DFT results

Ti [Fm-3m] | DFT-PBEsol | bulk modulus: 115 GPa [experiment: Ti (hcp, P63/mmc): bulk modulus = 107.3 GPa (single crystal, 298 K, adiabatic)]
cubic indium(III) phosphide [F4̄3m], +2% uniaxial strain along [111], other dimensions held | PET-OMat-S+D3(BJ) (machine-learned potential) | lowest optical phonon at the zone centre (negative if imaginary): 286.6 cm⁻¹